Computed values

- ilmenite-type O₃SnTi, 2D form, 2 monolayers: rVV10 electron affinity 3.3 eV
- trigonal magnesium cadmium mercury selenide Mg₂CdHgSe₄ [P3m1]: DFT (r2SCAN) theoretical largest spacing between adjacent energy levels near the Fermi level 0.933 eV, theoretical occupied-unoccupied gap 0.933 eV
- Ca3Pd2Sn3 [C2/m], (010) surface, 9.2 Å film: hybrid DFT (HSE06) (remark: doubtful: it includes the strain energy of another functional's geometry) surface energy 1.0 J/m2
- orthorhombic indium aluminum phosphide InAlP₂ [Pmm2], neutral interstitial O, relative to the pure elements, supercell of 24 atoms: AM05 (remark: doubtful: it includes the strain energy of another functional's geometry) defect formation energy -2.0 eV
- LaCuIrGe2 [I-4m2]: DFT-PBEsol C33 172.4 GPa, C44 57.10 GPa, Poisson's ratio from the Hill-averaged bulk and shear moduli 0.347, longitudinal wave velocity of the polycrystalline aggregate 4.238 km/s, polycrystalline transverse sound velocity 2.053 km/s, ΘD (elastic) 261.6 K
- Ga8Te3Se4S [P1], As substituting for Te (site 1 of 3), 1 in 6: r²SCAN+D3(BJ) (remark: doubtful: it includes the strain energy of another functional's geometry) ΔE_sub 0.9 eV
- Sr2Mg6Zn3 [P-62m], (10-10) surface, 22.1 Å film: WC work function φ 2.3 eV
- Mg2InBi [Pmmn], (100) surface, 10.6 Å film: DFT (LDA) (remark: doubtful: the cells may differ in a second way, such as a distortion that only some of them made, so their differences needn't come from the stated change) density of states within about 0.2 eV of the Fermi energy 0.412 states/eV per atom
- orthorhombic B₄GaP₅ [Imm2], neutral interstitial F, relative to the pure elements, supercell of 30 atoms: hybrid DFT (HSE06) (remark: doubtful: it includes the strain energy of another functional's geometry) defect formation energy 0.8 eV
- HfMoAs [P31m], neutral H interstitial, 27-atom cell: DFT (r2SCAN) maximum host-atom displacement Δr_max 0.079 Å
- antiperovskite AlCY₃, Hg atom occupying an Al lattice site, 1/8 substitution: DFT (r2SCAN) length of lattice vector a 4.889 Å, average distance from the dopant site to its 12 nearest neighbors 3.457 Å, relative variation of the volume per atom 0.088 %
- tetragonal intermetallic TiRh₄Zn₂Ga [P4/mmm]: DFT (r2SCAN) volume per atom 14 Å³/atom
- tetragonal intermetallic CaRhAl₅ [P4/mmm]: PBEsol+DMFT maximum PM-phase persistent d-shell moment 0.043 μ_B, largest unscreened (instantaneous) d-shell local moment 1.096 μ_B
- trigonal Cd₃MgSeTe₃ [P3m1], (112̄0) face, thickness t = 11.3 Å: DFT-PBEsol electron affinity 4.0 eV
- Ba4GeP [P4/mmm], neutral P vacancy, 24-atom cell, from the pure elements: DFT-PBEsol defect formation energy 3.1 eV
- cubic intermetallic TaW₂Mo [F4̄3m], (110) face, thickness t = 4.5 Å: HISS+SOC (remark: doubtful) density of states within about 0.2 eV of the Fermi energy 0.576 states/eV per atom
- pyrochlore calcium pyroantimonate, P atom occupying a Sb lattice site, 1/8 substitution: DFT-PBEsol theoretical occupied-unoccupied gap 0.000 eV
- Sc3AlO [Pmmm]: DFT (r2SCAN) bulk modulus B 98 GPa
- monoclinic intermetallic WCr₅ [C2/m], (110) face, thickness t = 11.0 Å: DFT (r2SCAN) surface energy 3.7 J/m2
- tetragonal intermetallic Mn₂IrGa [P4/mmm]: DFT-PBEsol (remark: not the ground state) maximum local spin moment 2.454 μ_B
- orthorhombic intermetallic Sc₅HfZn₆ [Cmmm]: DFT-PBEsol formation energy from the elements -0.3 eV per atom
- Cu2ZnGeS2Te2 [C2]: hybrid DFT (HSE06) theoretical largest spacing between adjacent energy levels near the Fermi level 1.049 eV, theoretical occupied-unoccupied gap 1.049 eV
- Y6GeTe3Se2 [C2/m]: N12 density of states within about 0.4 eV of the Fermi energy 0.414 states/eV per atom
- hexagonal calcium zinc silicide CaZnSi [P6₃/mmc], neutral vacancy on the Si sublattice, simulation box of 24 atoms: DFT (r2SCAN) avg. 1NN radial relaxation around the defect (+ outward, − inward) 0.040 Å, maximum host-atom displacement Δr_max 0.044 Å